We ran r2SCAN on Li3Cd2In3 (Immm) and found that its shear modulus is 19 GPa and its Young modulus is 49 GPa. When MoNiB₂ (Pnma) is calculated with r2SCAN, the shear modulus is 161 GPa and the Young modulus is 411 GPa. When gamma-Li₃PS₄ is calculated with r2SCAN+rVV10, the shear modulus is 14 GPa and the Young modulus is 38 GPa. Experiment gives Li3PS4 (amorphous) a Young's modulus of 23 GPa (75Li2S-25P2S5 glass, approximate, ultrasonic velocities). When CaMgZnAs₂ (P3m1) is calculated with r2SCAN, the shear modulus is 42 GPa and the Young modulus is 101 GPa. We ran r2SCAN on Rh₇B₃ (P6₃mc) and found that its shear modulus is 69 GPa and its Young modulus is 190 GPa. When Ca₅In₂Sb₆ (Pbam) is calculated with r2SCAN+rVV10, the shear modulus is 24 GPa and the Young modulus is 61 GPa. Experiment gives Ca5In2Sb6 (Pbam) a shear modulus of 21.9 GPa (speed of sound). When MnAlGeO5 (Pnnm) is calculated with r2SCAN+U, the shear modulus is 65 GPa and the Young modulus is 167 GPa. When SrGa₄ (I4/mmm) is calculated with r2SCAN, the shear modulus is 32 GPa and the Young modulus is 81 GPa.